First-principles data

When ScCo2Sb(111) (Fm-3m, #225) is calculated with r2SCAN meta-GGA, the surface energy is 2.05 J/m².